{"compound": "dissociation of adsorbed SiClF into adsorbed SiCl and an adsorbed F atom on Si-terminated IrSi(011) (axes b < a < c)", "method": "harmonic transition-state theory on optB88-vdW//rev-vdW-DF2", "remark": "the same calculation in rev-vdW-DF2 missed its lab check on barriers", "log10 of the forward rate constant in s⁻¹ at 200 °C": 8.3, "log10 of the forward rate constant in s⁻¹ at 300 °C": 9.1, "log10 of the forward rate constant in s⁻¹ at 400 °C": 9.6, "300 °C reverse rate constant per site at unit coverages, log10(k/s⁻¹)": 9.7}
{"compound": "surface reaction HCOOH_ads → HCO_ads + OH_ads over Ru(0001)", "method": "harmonic transition-state theory on optB88-vdW//rev-vdW-DF2", "remark": "the same calculation in rev-vdW-DF2 missed its lab check on barriers", "log10 of the forward rate constant in s⁻¹ at 200 °C": 9.8, "log10 of the forward rate constant in s⁻¹ at 300 °C": 10.2, "log10 of the forward rate constant in s⁻¹ at 400 °C": 10.5, "300 °C reverse rate constant per site at unit coverages, log10(k/s⁻¹)": 6.1, "log10 of the reactive sticking probability at 300 °C": 0.0}
{"compound": "surface reaction CH3C(CH2)(CH3)NH2(ads) + O(ads) → CH3C(CH)(CH3)NH2(ads) + OH(ads) on Mo(110)", "method": "harmonic transition-state theory on optB88-vdW//rev-vdW-DF2", "remark": "the same calculation in rev-vdW-DF2 missed its lab check on barriers", "200 °C forward rate constant per site at unit coverages, log10(k/s⁻¹)": -1.2, "300 °C forward rate constant per site at unit coverages, log10(k/s⁻¹)": 1.3, "400 °C forward rate constant per site at unit coverages, log10(k/s⁻¹)": 3.0, "300 °C reverse rate constant per site at unit coverages, log10(k/s⁻¹)": 5.7}
{"compound": "NH2* → NH* + H* on Ir(111) precovered with 7.8 × 10¹⁴ NH cm⁻²", "system": "in-plane cell area 1.03 nm²", "method": "harmonic transition-state theory on rev-vdW-DF2", "remark": "this method missed its lab check on clean surfaces' barriers; the barrier may be far too high, as the path may not begin at the reactant's lowest pose; the layer rearranges into a higher form than its reference, and a lower one may exist; the barrier may be too low, as DFT didn't follow the whole path", "log10 of the forward rate constant in s⁻¹ at 200 °C": -3.9, "log10 of the forward rate constant in s⁻¹ at 300 °C": -1.0, "log10 of the forward rate constant in s⁻¹ at 400 °C": 1.0, "300 °C reverse rate constant per site at unit coverages, log10(k/s⁻¹)": 2.4}